Simulation summary

Within r2SCAN+rVV10//rev-vdW-DF2, Si2Cl6* on Si-terminated NbSi2(10-12) (remark: the same calculation in rev-vdW-DF2 missed its lab check) is found to have a binding energy to the surface (negative if bound) of -0.54 eV and an E_f [HCl(g)/SiH4(g)/H2(g) reference] of -5.46 eV.
Within rev-vdW-DF2, Magnéli phase Ti4O7 (remark: open d shells are described poorly without a U) is found to have a maximum phonon frequency without non-analytical term correction (NAC) of 601 cm⁻¹, a ZPE of 0.065 eV per atom and a phonon entropy at 298 K per mole of formula units of 195.1 J/(mol K).